formula; system; theory; remark; ω_harm (intensity-weighted mean) [1/cm]; harmonic frequency with H replaced by D [1/cm]
Si(001)-2×1 with all other surface sites capped by H; "band of the rock of CH3 bonded to Si (mixed with the wag of SiH2 bonded to C and Ge; the higher in wavenumber of 2 such; 2 modes per cell) at the reacting site after the step SiH3CH3(g) → SiH2CH3* + H* (at the two atoms of one dimer (bare Ge and bare Ge)), 2.4 nm² cell"; r2SCAN+rVV10; the product may have lower forms; 862; 672
OH-terminated α-cristobalite SiO2(101) with 4.9 single Si-OH groups per nm²; "band of the antisymmetric deformation of CH3 bonded to O (mixed with the antisymmetric deformation of CH3 bonded to C; 2 modes per cell) at the reacting site after the step O-H* + Hf(MeCp)2Me(OMe) → O-Hf(MeCp)2(OMe)* + CH4, 1.6 nm² cell"; r2SCAN+rVV10; "such values missed their lab check in r2SCAN+rVV10; the product may have lower forms"; 1489; 1072